Simulation summary

Formula, System, Functional, Remark, Result
"6-atom Ni cluster on hydroxylated α-Al₂O₃(0001), with 15.3 bridging OH per nm²", "putative global minimum, unreacted with the surface", PBEsol, the same calculation in r2SCAN+rVV10 missed its lab check; may include a change of the surface itself; the program warned about an electronic state; a cluster changed between flat and heaped in this method; the flat form isn't level, dissociation energy for loss of one atom as an isolated adatom 2.55 eV
Co_4/ML-WS₂ (ML = monolayer), "putative global minimum, unreacted with the surface", r²SCAN+rVV10, this method missed its lab check; rests on an intact structure that is metastable against reacting with the surface, dissociation energy for loss of one atom as an isolated adatom 1.21 eV; fragmentation energy into adsorbed clusters of 2 and 2 atoms 1.63 eV
a 3-atom Ta cluster on monolayer MoS2, "lowest form found, unreacted with the surface", r²SCAN+rVV10, this method missed its lab check; a much lower form may have been missed; rests on an intact structure that is metastable against reacting with the surface, dissociation energy for loss of one atom as an isolated adatom 4.61 eV
6-atom Au cluster on CH₃-covered Si(111) with full coverage of one CH₃ on each top-layer Si atom, "putative global minimum, unreacted with the surface", rev-vdW-DF2, "the same calculation in r2SCAN+rVV10 missed its lab check; may include a change of the surface itself; a larger cell may hold a lower, longer shape", dissociation energy for loss of one atom as an isolated adatom 2.64 eV